{"formula": "gaseous C2F5Br", "case": "name: bromopentafluoroethane", "xc": "CCSD(T)//ωB97X-D3(BJ)", "remark": "not checked against measurements", "EA_adiab [eV]": 0.97, "vertical detachment energy (VDE) of the anion [eV]": 3.01}